crystal  space group  functional  result
LaLu3O6  Cm  DFT-HSE06  average distance between Lu and its 7 nearest neighbours 2.388 Å; average distance between La and its 7 nearest neighbours 2.493 Å
La3LuO6  Cm  DFT-HSE06  average distance between Lu and its 7 nearest neighbours 2.444 Å; average distance between La and its 7 nearest neighbours 2.506 Å
LuSc3In2F14  Imm2  DFT-r2SCAN  average distance between Lu and its 7 nearest neighbours 2.173 Å